Calculated properties

SevenNet-0 (machine-learned potential) gives Sc2ZrTiCo4 [P4/mmm] an energy of mixing ΔE_mix (reference states: ScTiCo2 and ScZrCo2, both in space group Fm-3m) of 7.310 meV per atom.